Formula  Case  Theory  Remark  E_slab+ads − E_slab − E_ads,free [eV]
SiMe3(OH) adsorbed on Si(100)-(2×1), with one Cl on each dimer atom  adsorbed as the whole molecule, 0.85 per square nanometre  rev-vdW-DF2//r²SCAN+rVV10  not checked against measurements  -0.28